Simulation summary

am-InGaZnO4, Ga atom (neighbours O at 1.79, 1.84, 1.87 and 1.92 Å; nearest metal Ga at 3.16 Å; 2.33 Å from the defect) at interstitial H (charge +1; as a hydroxyl; nearest metals Ga at 2.3 Å, In at 2.7 Å, In at 2.8 Å, Ga at 2.8 Å and In at 3.0 Å); HSE06 ΔSCF on r2SCAN geometries (remark: not checked against measurements; a learned potential made the glass; without the cell's charged background, about 0.2 eV higher per unit of positive charge); Ga 2p chemical shift in binding energy, referenced to the average of all Ga sites in the defect-free film 0.36 eV
bare Ru(0001) versus amorphous SiO2 with 4.1 OH per nm², initial uptake of TaCl5 after the inhibitor aniline (100 Pa; a full layer wherever it stays), precursor at 10 Pa; transition-state theory on optB88-vdW//r2SCAN+rVV10 (no better than guessing on published processes) (remark: r2SCAN+rVV10 missed its lab check on sticking probabilities; first steps on ideal surfaces, not a film's selectivity; one patch of a glass that a learned potential made; the slab has a lower form; this approach missed its lab check on selectivity; uptake on Ru(0001) may be too high); log10 of the ratio of the uptake rate on Ru(0001) to that on SiO2 at 250 °C 0.0; log10 of the ratio of the uptake rate on Ru(0001) to that on SiO2 at 400 °C 0.1
H3PO4-promoted aqueous-phase hydrolysis of the Si-Ge linkage in the Si(GeH3)(OH)2-GeH3 cluster representing SiGe, 3 added explicit waters, c(etchant) = 1 mol/L, along the associative path; ωB97M-V/SMD//B3LYP-D4 (remark: this method missed its lab check); E_elec(RC) rel. to isolated reactants -46.3 kJ/mol; ΔE_elec of TS1 (Si-O formation) vs. separated reactants -4.8 kJ/mol; relative electronic energy of the first intermediate (adduct, separated reactants = 0) -5.1 kJ/mol; ΔE(TS2, Si–Ge cleavage + H transfer) vs. separated reactants 21.8 kJ/mol; electronic energy of the post-cleavage intermediate Int2 (new ligand on the central atom) relative to the separated-reactant asymptote 6.3 kJ/mol; electronic energy of the third transition state (2 hydrogen transfers) with respect to the isolated reactants 29.5 kJ/mol
the gas-phase dissociation Sn(OH)(OiPr)⁻ → Sn(OH) + OiPr⁻; ωB97M-V//ωB97X-D3(BJ) (remark: not checked against measurements); D(0 K) 2.46 eV
dititanium nitride (space group P42/mnm), vacancy-mediated W diffusion, replacing titanium, with a titanium-site vacancy as its partner; HSE06 on r2SCAN geometries (remark: not checked against measurements; a hybrid on so coarse a k-mesh is unreliable in a metal; activation energies built on it missed their lab check); barrier to long-range 3D migration 3.82 eV; E_saddle,max (solute hops) − E_min (solute–vacancy pair) 3.82 eV
beryllium selenide (space group F-43m), (111) ISF; HSE06 on r2SCAN geometries; electron potential energy discontinuity at the fault, positive if higher on the cation-face side -0.010 eV
H-passivated InP(001) 2×2 surface, reaction Si2H6(g) + H* → SiH3* + SiH4(g) (exchange with a surface group; the molecule's Si atom bonds to the surface group's H atom, and the rest of the molecule stays on the surface) at a surface P atom, one H on each dimer, 1.39 nm² cell; HSE06-D3(BJ)//r2SCAN+rVV10 (remark: not checked against measurements); E_act (adsorbed reactants → TS) 1.90 eV; ETS relative to the separated reactants 1.24 eV; reverse activation barrier Ea,r with respect to the adsorbed products 1.40 eV; overall activation energy (maximum energy increase from any state to any later state, including desorption) 1.90 eV
interstitial Mo in amorphous TiSi, geometry-optimized from the largest cavities, site average; RPBE on r2SCAN geometries (remark: the same calculation in r2SCAN missed its lab check; a learned potential made the glass; other atoms move most in some hops; some hops end in hardly any well; single hops understate the barrier to diffusion); minimum single-hop barrier 1.44 eV; transition-state solution energy for the easiest hop, relative to bulk molybdenum 1.51 eV
gaseous RuF(CO)4, name: tetracarbonylfluororuthenium; ωB97X-D3(BJ); maximum bond angle θ(C-Ru-F) 168 degrees
amorphous SiO2 with 4.1 F per nm², reaction F* + BuSH → SBu* + HF (BuSH = butanethiol), 1.45 nm² cell, gas at 10 Pa; transition-state theory on ωB97M-V//r2SCAN+rVV10 (remark: r2SCAN+rVV10 missed its lab check on sticking probabilities; one patch of a glass that a learned potential made; the slab has a lower form; with estimated vibrations); Arrhenius activation energy of the reaction from the adsorbed state at 250 °C 1.96 eV; lg(k/s⁻¹) for the reaction starting from the adsorbed state, 250 °C -6.5; decadic logarithm of the reverse reaction rate constant, k in s⁻¹, at 250 °C 3.1; log10 of the reactive sticking probability at 250 °C -17.7
RhF6/RhAl(110) with mixed Al/Rh termination; RPBE//rev-vdW-DF2 (remark: the same calculation in rev-vdW-DF2 missed its lab check; some starts fell apart, so it may be short-lived); E_ads (negative if bound) -4.34 eV; E_f [reference phases: Rh(s), HF(g), H2(g)] 3.01 eV
monoclinic (P21/c) HfO2 with Sr on 9.38% of the cation sites and compensating vacancies on 4.69% of the O sites, stress-free, one quasi-random Hf29Sr3O61 cell; PBEsol (remark: not checked against measurements); average high-frequency dielectric constant ε∞ 4.76
Mo(110) with 14.3 F atoms per nm² coadsorbed with a pre-existing (2×1) half monolayer of O in three-fold hollow sites, reaction 1/2 F2(g) → F(surface), 1.12 nm² slab cell; rev-vdW-DF2//r2SCAN+rVV10 (remark: r2SCAN+rVV10 missed its lab check; a rebuilt layer, which a real surface needn't reach); coverage-averaged reaction energy, 0 → this coverage -3.34 eV; ΔEr averaged over the coverage interval starting at 10.7 nm⁻² and ending at this coverage -3.10 eV
the reaction Co(CO)3(NO)(g) + HCHO(g) → Co(s) + CO2(g) + 3 CO(g) + H2(g) + 1/2 N2(g); r2SCAN+rVV10//rev-vdW-DF2 (remark: this method missed its lab check, putting depositions too far uphill); ZPE-uncorrected reaction energy (electronic energies only) -0.13 eV; reaction free energy at 200 °C with each gas at 1 bar -2.55 eV; reaction free energy at 300 °C with each gas at 1 bar -2.99 eV; reaction free energy at 400 °C with each gas at 1 bar -3.43 eV
clean CoSi2(111) surface with Si–Co–Si trilayer termination, N atom (bonded to 2 C and Zr, and to Si of the surface; one of 3 alike) of intact adsorbed Zr(NEtMe)4, θ = 0.91 nm⁻²; r2SCAN ΔSCF on r2SCAN+rVV10 geometries (remark: not checked against measurements); core-level N 1s binding-energy shift (relative to N bonded to 2 C and Zr in gaseous Zr(NEtMe)4, after adding the adsorbate-free surface's work function) 1.41 eV; initial-state part of the N 1s shift (relative to N bonded to 2 C and Zr in gaseous Zr(NEtMe)4, after adding the adsorbate-free surface's work function) 3.43 eV; final-state (screening) part of the N 1s shift (relative to N bonded to 2 C and Zr in gaseous Zr(NEtMe)4, after adding the adsorbate-free surface's work function) -2.02 eV
freestanding HfO2 membrane with (100) faces and 2 cation layers, derived from the centrosymmetric Pbcn polymorph, indices based on a 4.9 × 5.7 × 5.2 Å unit cell, bare surfaces; r2SCAN+rVV10 (remark: not checked against measurements; the film left that phase as it relaxed, and what it became depends on the search); mean d(M–O_2c) at the surface 2.04 angstrom; mean QTAIM charge of surface O with 2 nearest-neighbour cations -1.31 e; mean d(M–O_3c) at the surface 2.04 angstrom; mean QTAIM charge of surface O with 3 nearest-neighbour cations -1.29 e